DFT results

* tetragonal Zr₂VC₂N [I4/mmm]: PBEsol+DMFT largest lasting moment of a d shell in the paramagnet 1.309 μB, largest instantaneous moment of a d shell 1.998 μB
* tetragonal intermetallic FePd [I4₁/amd], (001) biaxial strain, ε = +1%: PBEsol+DMFT largest lasting moment of a d shell in the paramagnet 2.772 μB, largest instantaneous moment of a d shell 2.911 μB
* K2PdS2 [Immm]: PBEsol+DMFT largest lasting moment of a d shell in the paramagnet 0.022 μB, largest instantaneous moment of a d shell 0.788 μB
* Nb [Fddd]: PBEsol+DMFT largest lasting moment of a d shell in the paramagnet 0.095 μB, largest instantaneous moment of a d shell 1.736 μB, mass enhancement of the quasiparticles 1.113
* FeCo3Al2 [P4/mmm]: PBEsol+DMFT largest lasting moment of a d shell in the paramagnet 2.552 μB, largest instantaneous moment of a d shell 2.770 μB
* trigonal Hf₃NbAl₂C₂ (hafnium niobium aluminum carbide) [P3m1]: PBEsol+DMFT largest lasting moment of a d shell in the paramagnet 0.070 μB, largest instantaneous moment of a d shell 1.699 μB, mass enhancement of the quasiparticles 1.024
* trigonal WMo₂O₈ (tungsten molybdenum oxide) [P3̄m1], (0001) biaxial strain, ε = +1.5%: PBEsol+DMFT largest lasting moment of a d shell in the paramagnet 0.090 μB, largest instantaneous moment of a d shell 1.592 μB, mass enhancement of the quasiparticles 1.070
* Nb3Ir [Pm-3n]: PBEsol+DMFT largest lasting moment of a d shell in the paramagnet 0.093 μB, largest instantaneous moment of a d shell 1.720 μB, mass enhancement of the quasiparticles 1.088
* tetragonal Nb₂N (niobium nitride) [P4₂/mnm]: PBEsol+DMFT largest lasting moment of a d shell in the paramagnet 0.078 μB, largest instantaneous moment of a d shell 1.680 μB, mass enhancement of the quasiparticles 1.112
* monoclinic intermetallic Pt₄Ni [C2/m]: PBEsol+DMFT largest lasting moment of a d shell in the paramagnet 0.445 μB, largest instantaneous moment of a d shell 1.057 μB, mass enhancement of the quasiparticles 1.358
* orthorhombic MoN (molybdenum nitride) [Pnma]: PBEsol+DMFT largest lasting moment of a d shell in the paramagnet 0.077 μB, largest instantaneous moment of a d shell 1.653 μB, mass enhancement of the quasiparticles 1.120
* YCuNiP2 [I-4m2]: PBEsol+DMFT largest lasting moment of a d shell in the paramagnet 0.037 μB, largest instantaneous moment of a d shell 0.953 μB, mass enhancement of the quasiparticles 1.063
* tetragonal intermetallic Hf₂NbGa [P4/mmm]: PBEsol+DMFT largest lasting moment of a d shell in the paramagnet 0.205 μB, largest instantaneous moment of a d shell 1.737 μB, mass enhancement of the quasiparticles 1.072
* tetragonal Sr₂CuO₄ (strontium copper oxide) [I4/mmm], 8 GPa: PBEsol+DMFT largest lasting moment of a d shell in the paramagnet 0.050 μB, largest instantaneous moment of a d shell 0.935 μB, mass enhancement of the quasiparticles 1.093
* monoclinic In₂Ti₂O₇ (indium titanium oxide) [C2/m], (001) biaxial strain, ε = -1%: PBEsol+DMFT largest lasting moment of a d shell in the paramagnet 0.000 μB, largest instantaneous moment of a d shell 1.196 μB
* rhombohedral Ba₂LaRuO₆ (barium lanthanum ruthenium oxide) [R3̄], (0001) biaxial strain, ε = +0.75%: PBEsol+DMFT (remark: not the ground state) largest lasting moment of a d shell in the paramagnet 2.394 μB, largest instantaneous moment of a d shell 2.704 μB